Crystal  Symmetry  System  Functional  Result
RbRuIrAs2  I-4m2  -  r2SCAN meta-GGA  V/N 22.9 Å³/atom
CsCuSnF6  P312  -  r²SCAN + spin-orbit coupling  spin splitting of the valence band 3 meV; magnitude of the conduction-band spin splitting 0.00 meV
Y2PtZn  Amm2  -  r2SCAN meta-GGA  V/N 22.7 Å³/atom
C14H16AuS6  P-1  -  r²SCAN+rVV10  plasma energy 1.01 eV; Fermi-surface rms average of vF 2.76 ×10⁵ m/s; figure of merit ρ0λ 132 ×10⁻¹⁶ Ω m²; plasma frequency along the direction where it is lowest 0.10 eV; maximum plasma frequency 1.74 eV; product of resistivity and electron mean free path along the most favourable axis 44.8 ×10⁻¹⁶ Ω m²
SrHfTiIr2  I-4m2  -  r2SCAN meta-GGA  average partial charge on strontium by Bader partitioning 1.35 e; average partial charge on hafnium by Bader partitioning 1.48 e; average partial charge on titanium by Bader partitioning 1.35 e; average partial charge on iridium by Bader partitioning -2.09 e
Sc6RuIr5  Cmmm  -  r2SCAN meta-GGA  reflectivity at 450 nm 33 %; reflectivity at 550 nm 52 %; reflectivity at 633 nm 64 %; reflectivity at 650 nm 66 %
LiCuHg2Br6  P1  -  r²SCAN+rVV10  average atomic basin volume of lithium from Bader analysis 3.9 Å3; average atomic basin volume of copper from Bader analysis 13.8 Å3; average atomic basin volume of mercury from Bader analysis 21.7 Å3; average atomic basin volume of bromine from Bader analysis 33.6 Å3
CuCo2(PO4)2  P-1  -  r²SCAN+U  copper electric field gradient (Vzz) -9.25 ×10²¹ V/m²; Cu-site field-gradient asymmetry parameter 0.09; absolute value of the nuclear quadrupole coupling constant of copper 49.2 MHz; highest NQR transition frequency for Cu 24.6 MHz; cobalt electric field gradient (Vzz) -7.08 ×10²¹ V/m²; Co-site field-gradient asymmetry parameter 0.36
K2PbPuBr8  P2/m  -  r²SCAN+rVV10  first-neighbor distance r(Pu–Br) 2.73 Å; first-neighbor distance r(Pb–Br) 2.90 Å; first-neighbor distance r(K–Br) 3.11 Å
Ag5Mn2F12  C2/m  -  r²SCAN+U  average atomic basin volume of silver from Bader analysis 18.5 Å3; average atomic basin volume of manganese from Bader analysis 7.7 Å3; average atomic basin volume of fluorine from Bader analysis 13.8 Å3
Sc2Ir3Ga  P63/mmc  -  r2SCAN meta-GGA  Sc 3d electron count per atom (filled states) 1.8; normalized first moment of the occupied Sc 3d projected density of states about EF -2.30 eV; Ir 5d electron count per atom (filled states) 8.0; normalized first moment of the occupied Ir 5d projected density of states about EF -2.91 eV; Ga 4s electron count per atom (filled states) 1.2; normalized first moment of the occupied Ga 4s projected density of states about EF -7.65 eV
V8MoRu2  C2/m  -  r2SCAN meta-GGA  N(EF) 0.59 per eV per atom
Ti5RhPd4  P4/mmm  -  r2SCAN meta-GGA  average partial charge on titanium by Bader partitioning 1.29 e; average partial charge on rhodium by Bader partitioning -1.45 e; average partial charge on palladium by Bader partitioning -1.25 e
LiHgGaF6  P-31c  -  r2SCAN meta-GGA  ΔEf -2.55 eV/atom
La2Ni4AgSb3  P-4m2  -  r2SCAN meta-GGA  average atomic basin volume of lanthanum from Bader analysis 21.9 Å3; average atomic basin volume of nickel from Bader analysis 15.2 Å3; average atomic basin volume of silver from Bader analysis 19.5 Å3; average atomic basin volume of antimony from Bader analysis 24.4 Å3
Ra4PbO5  I4  -  r²SCAN shifted to the HSE06 gap  long-wavelength refractive index 2.11; ε∞ 4.45; refractive index at 589 nm 2.19; zero-frequency electronic birefringence Δn(0) 0.056; refractive-index anisotropy at 589 nm 0.073; Abbe number 18
Mg4IrPt2  R-3m  Ir-193 Mossbauer data  r2SCAN meta-GGA  δIS (Ir, rel. to Ir metal) -0.33 mm/s
Mg2Zn2Al3  C2/m  -  r2SCAN meta-GGA  single-crystal elastic constant C46 -1.5 GPa
ordered NiSb0.5As1.5  Pm  -  HSE06 hybrid DFT  calculated energy gap including spin-orbit interaction 0.00 eV
NH4SmHP3O10  P-1  -  r²SCAN+rVV10  effective mass of electrons at an angle of 9° to the normal of the ab plane 0.50 m_0; electron effective mass at 9° from the b axis 0.53 m_0; effective mass of electrons at an angle of 11° to the crystallographic a axis 0.60 m_0
VMn11Ga2Al2  R-3m  -  r²SCAN + spin-orbit coupling  orbital moment μL of V for spins parallel to the c axis -0.022 μB; V orbital moment for magnetization along the a axis -0.021 μB
Ga7Se10  R32  -  r²SCAN+rVV10  Ga 4s electron count per atom (filled states) 1.0; Ga 4s-band center vs. VBM (occupied states) -7.08 eV; Ga 4p electron count per atom (filled states) 1.7; Se 4p electron count per atom (filled states) 4.4; Se 4p-band center vs. VBM (occupied states) -2.70 eV
NiRuP  P4/nmm  -  r2SCAN meta-GGA  V/N 12.8 Å³/atom
Mg2Ni2Ga3  C2/m  -  r2SCAN meta-GGA  N(EF) 0.28 per eV per atom